PBEsol predicts that ZnTeO4 (P2/c) has an elastic Debye temperature of 461.6 K.